| formula | case | functional | remark | result |
|---|---|---|---|---|
| Si(100)-(2×1), with one H on each dimer atom | etch step H2O2(g) → H2O (near the surface, with no covalent bond to it) + O (on a further Si and a further Si), with the surface's Si-Si parted (the first reaction of H2O2 near the Si-Si dimer bond of (*Si)2(*SiH)SiH; biaxially strained by -2%), 1.14 nm² cell | r²SCAN+rVV10 | this method missed its lab check on barriers; another bond may react more easily | reaction barrier measured from the adsorbed initial state 0.76 eV; transition-state energy minus the sum of the isolated reactant energies 0.50 eV; back-reaction barrier 5.88 eV; largest energy rise from any state to a later one on the reaction profile (overall barrier) 0.76 eV |
| am-HfO2 with 6.7 F per nm² of surface | ligand transfer F* + Ga(CH3)3 → CH3* + GaF(CH3)2, which hands CH3 to a top Hf atom (originally bonded to 5 F and 1 O), cell area 1.19 nm² | HSE06-D3(BJ)//r²SCAN+rVV10 | r2SCAN+rVV10 missed its lab check on barriers; a higher saddle may lie on the way; a lower path may exist; one patch of a glass that a learned potential made; the barrier may be largely the molecule's release from another site; the saddle may be that of another motion; the surface is metastable, as it has a lower form | reaction barrier with respect to the adsorbed reactant 1.62 eV; relative energy of the transition state, with the separated reactants as zero 0.56 eV; reverse reaction barrier with the products still adsorbed 1.21 eV |